DFT (PBEsol) predicts that SrCaMgAsSb [Cmc2₁, No. 36] has a directionally averaged hole effective mass (harmonic mean) of 1.490 m0, a G_H of 24.70 GPa, a Young's modulus (Voigt–Reuss–Hill average) of 61.47 GPa, a Poisson's ratio (Voigt–Reuss–Hill average) of 0.244 and a polycrystalline longitudinal elastic wave velocity v_l of 4.252 km s⁻¹.

DFT (PBEsol) predicts that a Mg-on-Cu substitution in SrCuTaS₄ [P2₁/m, No. 11] (1 out of 4) (remark: doubtful: it relaxed to a cell whose proportions differ from the given one's by over 8%) has a net spin magnetic moment per cell of 1 Bohr magnetons and a max. atomic spin moment m_s of 0.209 Bohr magnetons.

DFT (PBEsol) predicts that Pt8ZnIn5Ga2 [Amm2] (remark: doubtful: the cell and its end members may not have kept one structure) has a mixing energy relative to Pt₄Zn₃Ga and Pt₄In₃Ga in the I4/mmm structure of 12.61 meV atom⁻¹.

rMS-RPBEl predicts that Ta₄Nb₃WIr₂ [Amm2, No. 38] (remark: doubtful: it includes the strain energy of another functional's geometry) has a formation enthalpy of -0.29 eV/atom.

r2SCAN meta-GGA predicts that Ti₃MoAlCo [Amm2, No. 38] has a density ρ of 5.936 g/cm³, a mean nearest-neighbour distance of 2.649 Å, a cell parameter a of 6.142 Å, a b lattice parameter of 4.454 Å, a c-axis lattice parameter of 13.31 Å and a mean Al–neighbor distance (8 nearest neighbors) of 2.753 Å.

AM05 predicts that cubic K3Bi [Fm-3m] has a calculated electronic gap between occupied and empty levels of 0.190 eV.

MACE-MPA-0 (machine-learned potential) predicts that a neutral Co-on-Hf antisite defect (20-fold site) in Hf₃Co₇Ni₂ [C2/m, No. 12] (36-site supercell, all Δμ = 0 relative to the elemental phases) has a formation enthalpy of 3.14 eV.

r2SCAN meta-GGA gives a neutral vacant Sc site (site 1 of 2) in Y₄Sc₃InN₈ [P2/m, No. 10] (32-site supercell, all Δμ = 0 relative to the elemental phases) a formation enthalpy of 10.26 eV.